DFT results

## Zr2S2SeTe, nanosheet, in-plane strain: +6%, biaxial
PET-MAD-S 1.6 (machine-learned potential) results
E(ε) − E(0): 70.08 meV per atom
mean in-plane 2D stress (positive = tensile): 3.966 N/m

## tetragonal Cu3Ga3Sn2 [P4mm, #99]
r2SCAN results
electronic density of states near the Fermi level (within about 0.2 eV): 0.374 states/eV per atom

## MoSTe, sheet, +2% uniaxial strain along a shortest lattice vector
PBE results
electron band mass: 0.66 mₑ

## CaGe2 [R-3m], on the lattice of CaSi2
PBE results
calculated VBM–CBM gap: 0.0 eV